First-principles data

Task: estimate the r2SCAN+D3(BJ) result for triclinic MoTe8W3 [No. 2].
Answer: V/N 26.0 Å³/atom

Q: What does r2SCAN+rVV10 give for CIn4Cl6O [R3m]?
A: The V/N is 29.5 Å³/atom.